DFT results

Calculations on Ba$_{2}$AgGe$_{3}$ [Fmmm] with DFT (r2SCAN) yield a 4p orbital population per Ge atom (occupied states) of 3.4 and an occupied Ge 4p band center relative to the Fermi level of -2.60 eV. Calculations on AcWO$_{4}$ [C2/c] with r2SCAN+U yield an average QTAIM atomic volume of Ac of 21.0 Å³, an average QTAIM atomic volume of W of 10.8 Å³ and an average QTAIM atomic volume of O of 14.0 Å³. Calculations on C$_{9}$H$_{5}$NO$_{3}$ [Pbcn] with r2SCAN+rVV10 shifted to the HSE06 gap yield a computed E$_{onset}$ − E$_{g}$ of 0.12 eV, an E$_{onset}$ (direct absorption, α = 10/μm) of 3.60 eV, a direct absorption coefficient at 589 nm of 0.00 per μm and an ideal solar cell efficiency η (thickness L = 0.5 μm, direct absorption) of 4.6 %. Calculations on Ti$_{2}$Ta$_{2}$Ir [I4/mmm] with DFT (r2SCAN) yield an unsigned quadrupole coupling constant (QCC) of Ta of 1181 MHz and a highest Ta NQR frequency of 253 MHz. With DFT (r2SCAN), we obtain for CsPbCuF$_{6}$ [Imma] an energy offset ΔE to the next same-spin valence band of 0.00 eV. Calculations on YAgSnS$_{3}$ [Pnma] with r2SCAN with spin–orbit coupling yield a VB spin splitting of 0.00 meV, an α (VB spin splitting) of 0.00 eV Å, a spin splitting Δ$_{CB}$ of 0.00 meV and a linear spin-splitting coefficient of the conduction band of 0.00 eV Å. With r2SCAN+U, we obtain for SrAgCoF$_{6}$ [P4$_{2}$nm] a formation enthalpy of -2.6 eV/atom. With hybrid DFT (HSE06), we obtain for Cs$_{2}$RbSr$_{2}$Cl$_{7}$ [I4/mmm] a computed direct gap E$_{g}$^dir of 6.31 eV and a computed band gap in the presence of spin-orbit coupling of 6.17 eV. Calculations on K$_{2}$TlZn$_{2}$F$_{7}$ [I4/mmm] with r2SCAN with spin–orbit coupling yield a VB spin splitting of 0.00 meV, an α (VB spin splitting) of 0.00 eV Å, a spin splitting Δ$_{CB}$ of 0.00 meV and a linear spin-splitting coefficient of the conduction band of 0.00 eV Å. Calculations on orthorhombic SrIrO$_{3}$ with hybrid DFT (HSE06) yield a hole effective mass m$_{h}$* of 2.2 m₀, a smallest principal hole effective mass of 1.9 m₀, a largest eigenvalue of the hole effective mass tensor of 2.4 m₀, a m*$_{DOS}$,h of 2.2 m₀ and a valence-band effective DOS at room temperature of 8.3e+19 cm^-3. With r2SCAN+rVV10, we obtain for AgIO$_{2}$F$_{2}$ [Cmcm] a nearest-neighbour I–O distance of 1.80 Å, a nearest-neighbour I–F distance of 2.01 Å and a nearest-neighbour Ag–O distance of 2.21 Å. Calculations on NaBBr₃ [P2₁/c] with r2SCAN with spin–orbit coupling yield a VB spin splitting of 0.00 meV, an α (VB spin splitting) of 0.00 eV Å, a spin splitting Δ$_{CB}$ of 0.00 meV and a linear spin-splitting coefficient of the conduction band of 0.00 eV Å. Calculations on Y$_{2}$RuZn [P4/mmm] with DFT (r2SCAN) yield an elastic constant C$_{11}$ of 151 GPa, an elastic constant C$_{12}$ of 58.6 GPa, an elastic constant C$_{13}$ of 56.5 GPa, an elastic constant C$_{33}$ of 109 GPa, an elastic constant C$_{44}$ of 36.2 GPa and an elastic constant C$_{66}$ of 39.1 GPa. With DFT (r2SCAN), we obtain for Sc$_{2}$InSn$_{2}$ [P4/mbm] a density ρ of 6.15 g cm⁻³. With DFT (r2SCAN), we obtain for Na$_{2}$PtIr$_{2}$S$_{6}$ [C2/m] a formation enthalpy of -0.8 eV/atom. With DFT (r2SCAN), we obtain for BaPd2Ag [R-3m] a nearest-neighbour Pd–Ag distance of 2.72 Å and a nearest-neighbour Ba–Pd distance of 2.99 Å.